Calculated properties

rhombohedral Bi6MoO12 (No. 148), P_{O} center (next to 2 Bi), sublattice concentration 1/24 by HSE06 hybrid DFT (remark: doubtful: the cells may differ in a second way, such as a distortion that only some of them made, so their differences needn't come from the stated change) -> computed largest gap near E_F 1.574 eV, computed gap between the highest occupied and lowest unoccupied levels 1.574 eV
tetragonal LuSi2NbO8 (No. 82) by r2SCAN+D3(BJ) -> computed largest gap near E_F 3.126 eV, computed gap between the highest occupied and lowest unoccupied levels 3.126 eV